Computed values

the reaction MoI2* + H* → MoI* + HI* on Mo(110) by rev-vdW-DF2 (remark: this method puts whole depositions too far uphill; a bond is so stretched that an adsorbate may be little more than its pieces) → reaction energy (each species adsorbed separately) 2.37 eV
reaction Al(Me-amd)(CH3)* → Al(CH3)* + Me-amd* on Rh(111), Me-amd: N,N'-dimethylacetamidinate by rev-vdW-DF2 (remark: this method puts whole depositions too far uphill) → reaction energy (each species adsorbed separately) 0.32 eV
W(110) with a terrace Cl density of 5.3 per nm², etch step *WCl3 + *Cl → WCl4(g) (the W is an adatom, and takes Cl from the terrace), 1.13 nm² slab cell by r2SCAN+rVV10 (remark: not checked against measurements) → reaction energy (to the adsorbed products, before desorption) 0.48 eV
elementary step CH3CH* + * → CH2CH* + H* on θ-CuAl2(001) with Al termination by rev-vdW-DF2 (remark: not checked against measurements) → reaction energy (each species adsorbed separately) 0.22 eV
amorphous SiO2 surface bearing 4.1 OH groups per nm², reaction O-H* + RuO4 → O-RuO3(OH)* at a full inhibitor layer of butyl(dimethylamino)dimethylsilane (bound by SiMe2(nBu)(NMe2) + H* → SiC6H15* + C2H7N; 2.1 per nm²), less one molecule per cell,, in-plane cell area 1.45 nm² by HSE06-D3(BJ)//r2SCAN+rVV10 (remark: not checked against measurements; its electronic state is in doubt; one patch of a glass that a learned potential made; the slab has a lower form) → reaction energy (from the separated reactants to the adsorbed products) 0.96 eV
bond scission of adsorbed CH3C(CH2)CHC(CH3)CH2O that gives CH3C(CH)CHC(CH3)CH2O* and H* on ruthenium (0001) by RPBE//rev-vdW-DF2 (remark: not checked against measurements) → reaction energy (each species adsorbed separately) -0.54 eV
carbon-depositing step CNH2* → NH2* + C* on mixed aluminum/scandium-terminated Al3Sc(111) by rev-vdW-DF2 (remark: not checked against measurements; an adsorbed atom has sunk below the surface) → reaction energy (each species adsorbed separately) -1.28 eV
reaction IrO(cod)* → IrO* + cod* on Ir(111), cod: 1,5-cyclooctadiene by RPBE//rev-vdW-DF2 (remark: this method puts whole depositions too far uphill) → reaction energy (each species adsorbed separately) 0.54 eV
dissociation of adsorbed Ta(CH3)2Cl2 into adsorbed Ta(CH3)Cl2 and CH3 on the Al-terminated Al3Ta(110) surface by optB88-vdW//rev-vdW-DF2 (remark: this method puts whole depositions too far uphill) → reaction energy (each species adsorbed separately) 0.10 eV
dissociation of adsorbed CH2 into CH* and H* on Si-terminated NbSi2(10-12) by RPBE//rev-vdW-DF2 (remark: not checked against measurements) → reaction energy (each species adsorbed separately) -0.10 eV
otherwise clean (10-10)-oriented GaN surface, reaction NH2* → NH* + H* (decomposition of an adsorbed fragment; the group's H moves to a surface N atom that is three or more bonds from its site, and its N atom bonds to a surface Ga atom that is two bonds from its site) at two bonded surface atoms (Ga-NH2 and N-H), in-plane supercell area 1.32 nm² by HSE06-D3(BJ)//r2SCAN+rVV10 (remark: not checked against measurements) → reaction energy 0.36 eV
reaction TiCl4* + AlCl3* → AlCl4* + TiCl3* on the Al-terminated Al3Ti(110) surface by rev-vdW-DF2 (remark: this method puts whole depositions too far uphill) → reaction energy (each species adsorbed separately) 0.73 eV
the reaction SiClI* → SiCl* + I* on Si-terminated C54-TiSi2(111) by optB88-vdW//rev-vdW-DF2 (remark: not checked against measurements) → reaction energy (each species adsorbed separately) -0.03 eV
Mo native oxide, modeled as a-MoO3 with 4.1 OH/nm², reaction O-H* + HfCl4 → O-HfCl3* + HCl at a full inhibitor layer of aniline (bound by aniline + OH* → C6H6N* + H2O; 2.7 per nm²), less one molecule per cell,, in-plane cell area 1.46 nm² by rev-vdW-DF2//r2SCAN+rVV10 (remark: not checked against measurements; a structure isn't fully relaxed; one patch of a glass that a learned potential made) → reaction energy (from the separated reactants to the separated products) -0.54 eV
clean amorphous HfO2 surface, etch step Br2(g) → Br (on 1 Hf) + Br (on 2 Hf and 1 O) (Br2 breaking its Br-Br bond), 1.19 nm² slab cell by r2SCAN+rVV10 (remark: not checked against measurements; one patch of a glass that a learned potential made) → reaction energy (from the separated reactants to the product) -1.20 eV
dissociation of adsorbed SiHN(CH3)2 into SiN(CH3)2* and H* on Si-terminated Mo5Si3(110) by RPBE//rev-vdW-DF2 (remark: not checked against measurements) → reaction energy (each species adsorbed separately) -0.40 eV
bare TiN(100), reaction MoOCl4 → MoOCl3* + Cl*, 1.16 nm² cell by rev-vdW-DF2//r2SCAN+rVV10 (remark: not checked against measurements; other bonds change too) → reaction energy (from the separated reactants to the adsorbed products) -5.38 eV
CH2CHCHCH(a) → CHCHCHCH(a) + H(a) on the Si-terminated (112) face of the tetragonal polymorph of MoSi2 by rev-vdW-DF2 (remark: not checked against measurements) → reaction energy (each species adsorbed separately) 0.34 eV
hydroxylated α-Al2O3(1-102), with 4.1 terminal OH and 4.1 bridging OH per nm², etch step *Al + *OH + HBr(g) → *Al-Br + H2O(g) (HBr turning OH into H2O), 1.22 nm² cell by ωB97M-V//r2SCAN+rVV10 (remark: not checked against measurements) → reaction energy (from the separated reactants to the separated products) -0.09 eV, reaction energy (from the separated reactants to the separated products, at the best site found) -0.40 eV, reaction energy (from the separated reactants to the adsorbed products, before desorption) -1.61 eV
Si(110) with H termination away from the reaction site, reaction GaCl3(g) → GaCl2* + Cl* (dissociative adsorption) at two bonded surface atoms (bare Si and bare Si), in-plane supercell area 1.25 nm² by r2SCAN+rVV10 (remark: not checked against measurements) → reaction energy (from the separated reactants to the product) -2.85 eV
NH2* dissociation to NH* and H* on the Mo/N termination of β-Mo2N(001) by RPBE//rev-vdW-DF2 (remark: not checked against measurements) → reaction energy (each species adsorbed separately) -0.09 eV
amorphous Si3N4 with 4.3 NH2 and 4.3 NH per nm², reaction N-H* + Mo(NMe2)4 → N-Mo(NMe2)3* + HNMe2 (Mo(NMe2)4 = tetrakis(dimethylamido)molybdenum), 1.16 nm² cell by rev-vdW-DF2//r2SCAN+rVV10 (remark: not checked against measurements; its edge-sharing tetrahedra may be unusually reactive; one patch of a glass that a learned potential made; the slab has a lower form) → reaction energy (from the separated reactants to the separated products) -0.31 eV
the reaction SiH2CH3* → CH3* + SiH2* on Si-terminated Mo3Si(110) by r2SCAN+rVV10//rev-vdW-DF2 (remark: not checked against measurements) → reaction energy (each species adsorbed separately) 0.34 eV
amorphous TiO2 surface bearing 4.1 OH groups per nm², reaction [C2H3O2]* + Hf(NMe2)4 → NMe2* + [C2H3O2]Hf(NMe2)3* (Hf(NMe2)4 = tetrakis(dimethylamido)hafnium) at a full inhibitor layer of acetic acid (bound by AcOH + OH* → C2H3O2* + H2O; 4.1 per nm²), less one molecule per cell,, in-plane cell area 1.46 nm² by optB88-vdW//r2SCAN+rVV10 (remark: not checked against measurements; one patch of a glass that a learned potential made; other bonds change too) → reaction energy (from the separated reactants to the adsorbed products) -1.52 eV